Relaxed structures from a DFT study of a free-standing 1.27 nm thick (10-10) film of Ti (P63/mmc); 10 atomic layers, both faces Ti-terminated and cut 0.85 Å above the next layer

They can include metastable forms, forms that only their symmetry keeps from distorting, and reference structures, such as a clean host or a free molecule. Many lattices were held, and may come from another functional.

A film (10 Ti atoms), relaxed in PBEsol:
10
Lattice="2.9357 0 0 0 4.6383 0 0 0 26" pbc="T T F"
Ti 1.468 1.16 7.729
Ti 0 3.479 8.5
Ti 0 1.16 10.092
Ti 1.468 3.479 10.919
Ti 1.468 1.16 12.596
Ti 0 3.479 13.404
Ti 0 1.16 15.081
Ti 1.468 3.479 15.908
Ti 1.468 1.16 17.5
Ti 0 3.479 18.271

A film (10 Ti atoms), relaxed in r2SCAN:
10
Lattice="2.9357 0 0 0 4.6383 0 0 0 26" pbc="T T F"
Ti 1.468 1.16 7.581
Ti 0 3.479 8.402
Ti 0 1.16 10.029
Ti 1.468 3.479 10.885
Ti 1.468 1.16 12.574
Ti 0 3.479 13.426
Ti 0 1.16 15.115
Ti 1.468 3.479 15.971
Ti 1.468 1.16 17.598
Ti 0 3.479 18.419

A film (10 Ti atoms, net moment 3.2 μB), relaxed in r2SCAN:
10
Lattice="2.9357 0 0 0 4.6383 0 0 0 26" pbc="T T F"
Ti 1.468 1.16 7.594
Ti 0 3.479 8.398
Ti 0 1.16 10.017
Ti 1.468 3.479 10.884
Ti 1.468 1.16 12.571
Ti 0 3.479 13.429
Ti 0 1.16 15.116
Ti 1.468 3.479 15.983
Ti 1.468 1.16 17.602
Ti 0 3.479 18.406
